- ScZrNiPt (space group F-43m, No. 216): r2SCAN meta-GGA 3d-projected electron count per Sc site in the occupied bands 1.8, centre of gravity of the occupied Sc 3d states with respect to the Fermi energy -2.76 eV, 4d-projected electron count per Zr site in the occupied bands 3.1, centre of gravity of the occupied Zr 4d states with respect to the Fermi energy -2.83 eV, 3d-projected electron count per Ni site in the occupied bands 8.9, centre of gravity of the occupied Ni 3d states with respect to the Fermi energy -1.95 eV
- La4GeSb (space group P21/m, No. 11): r2SCAN meta-GGA 4p-projected electron count per Ge site in the occupied bands 3.0, centre of gravity of the occupied Ge 4p states with respect to the Fermi energy -1.55 eV, 5s-projected electron count per Sb site in the occupied bands 1.5, centre of gravity of the occupied Sb 5s states with respect to the Fermi energy -9.21 eV, 5p-projected electron count per Sb site in the occupied bands 3.7, centre of gravity of the occupied Sb 5p states with respect to the Fermi energy -2.49 eV